tin hafnium niobium sulfide (SnHfNb2S8) (space group P2/m, #10), neutral S vacancy (V(S)) (next to 1 Hf and 2 Nb), supercell of 24 atoms; HSE06+D3(BJ); mean density of states in a window of roughly ±0.4 eV centred on EF: 0.201 states/eV per atom
bismuth selenide (Bi3Se4) (space group R-3m, #166), Mg-for-Bi substitution (Mg(Bi)) (site 1 of 2), 1 out of 12; optB88-vdW; mean density of states in a window of roughly ±0.4 eV centred on EF: 0.368 states/eV per atom
Ti-Rh compound TiRh3 (space group Pm-3m, #221), Y-for-Ti substitution (Y(Ti)), dopant: Y, 12.5%; HSE06 hybrid DFT; mean density of states in a window of roughly ±0.4 eV centred on EF: 0.606 states/eV per atom
Sc-Zr-Ag compound Sc4ZrAg3 (space group P4/mmm, #123), Pt-for-Ag substitution (Pt(Ag)) (14-fold site), 1 out of 12; GGA-PBEsol; mean density of states in a window of roughly ±0.4 eV centred on EF: 1.041 states/eV per atom
Y4CS3 (space group I4/mmm, #139), N-for-S substitution (N(S)) (site 1 of 2), 1 out of 12; r2SCAN+rVV10; mean density of states in a window of roughly ±0.4 eV centred on EF: 0.256 states/eV per atom
U-Ag-Cu compound UAgCu4 (space group F-43m, #216), In-for-Ag substitution (In(Ag)), dopant: In, 25%; DFT-LDA (remark: not the ground state); mean density of states in a window of roughly ±0.4 eV centred on EF: 1.468 states/eV per atom; spin polarisation in the vicinity of the Fermi level: 77.42 %; net spin magnetization integrated over the cell: 6.283 μB; largest local magnetic moment (spin contribution): 1.527 μB
Au-In compound AuIn (space group P6_3/mmc, #194), Pb-for-In substitution (Pb(In)), 1 out of 16; GAM; mean density of states in a window of roughly ±0.4 eV centred on EF: 0.380 states/eV per atom
delafossite PtCoO2; HSE06 hybrid DFT; mean density of states in a window of roughly ±0.4 eV centred on EF: 0.090 states/eV per atom
Sc-Co-Pd-Zn compound Sc4CoPd2Zn (space group R-3m, #166), neutral Sc vacancy (V(Sc)) (next to 1 Co, 4 Pd, 6 Sc and 3 Zn), supercell of 32 atoms; HSE06 hybrid DFT; mean density of states in a window of roughly ±0.4 eV centred on EF: 0.444 states/eV per atom
Zr2RuGa3 (space group P63/mmc); HSE06 hybrid DFT; mean density of states in a window of roughly ±0.4 eV centred on EF: 0.524 states/eV per atom
MoSi2C3 (space group P6_3mc, #186), neutral Si antisite on the Mo site (Si(Mo)), supercell of 48 atoms; rev-vdW-DF2; mean density of states in a window of roughly ±0.4 eV centred on EF: 0.308 states/eV per atom
Cs2TaBr6 (space group Fm-3m); GGA-PBEsol; mean density of states in a window of roughly ±0.4 eV centred on EF: 0.747 states/eV per atom
La8Ge3AsTe4 (space group R-3m, #166); r2SCAN+rVV10; mean density of states in a window of roughly ±0.4 eV centred on EF: 0.237 states/eV per atom
tantalum molybdenum vanadium sulfide (Ta2MoVS8) (space group Pmm2, #25), neutral S vacancy (Vac(S)) (next to 1 Mo and 2 Ta), supercell of 24 atoms; rVV10; mean density of states in a window of roughly ±0.4 eV centred on EF: 0.468 states/eV per atom; spin polarisation in the vicinity of the Fermi level: -14.27 %; net spin magnetization integrated over the cell: 4.176 μB; largest local magnetic moment (spin contribution): 1.079 μB
Ir7Zn (space group Fm-3m); r2SCAN+SOC (remark: doubtful); mean density of states in a window of roughly ±0.4 eV centred on EF: 0.803 states/eV per atom
Ta-Cu-Zn compound TaCuZn2 (space group P4mm, #99); GGA-PBEsol; mean density of states in a window of roughly ±0.4 eV centred on EF: 0.406 states/eV per atom
Sr-Ag-Zn compound Sr2Ag2Zn (space group C2/m, #12); HSE06 hybrid DFT; mean density of states in a window of roughly ±0.4 eV centred on EF: 0.477 states/eV per atom; shear modulus (VRH average): 14.59 GPa; polycrystalline Young's modulus (Hill): 38.04 GPa; isotropic Poisson ratio (VRH): 0.303; polycrystalline longitudinal sound velocity: 3.100 km s⁻¹; polycrystalline transverse sound velocity: 1.647 km s⁻¹
Hf6CuZn5 (space group C2/m); r2SCAN meta-GGA; mean density of states in a window of roughly ±0.4 eV centred on EF: 0.641 states/eV per atom
Ta-Ir compound TaIr (space group Pmma, #51), (001) surface, film thickness 4.8 Å; GGA-PBEsol; mean density of states in a window of roughly ±0.4 eV centred on EF: 0.743 states/eV per atom
BaSrTiRuO6 (space group F-43m, #216); AM05; mean density of states in a window of roughly ±0.4 eV centred on EF: 0.335 states/eV per atom; spin polarisation in the vicinity of the Fermi level: -23.55 %; largest local magnetic moment (spin contribution): 1.285 μB
Sr-Au-Ga compound Sr5Au2Ga (space group Fmmm, #69), Cd-for-Ga substitution (Cd(Ga)), 1 out of 4; rev-vdW-DF2; mean density of states in a window of roughly ±0.4 eV centred on EF: 0.753 states/eV per atom
Ti-Ta-Ru compound TiTaRu2 (space group Cmmm, #65), Mn-for-Ru substitution (Mn(Ru)) (site 1 of 2), 1 out of 12; HSE06 hybrid DFT; mean density of states in a window of roughly ±0.4 eV centred on EF: 0.477 states/eV per atom
ordered Mn3Ge0.5Si0.5 (space group P4/mmm, #123); GGA-PBEsol; mean density of states in a window of roughly ±0.4 eV centred on EF: 1.133 states/eV per atom; spin polarisation in the vicinity of the Fermi level: 49.86 %; largest local magnetic moment (spin contribution): 1.760 μB
L12 AuCu3 (space group Pm-3m, #221), Ti-for-Au substitution (Ti(Au)), 1 out of 8; optB88-vdW; mean density of states in a window of roughly ±0.4 eV centred on EF: 0.369 states/eV per atom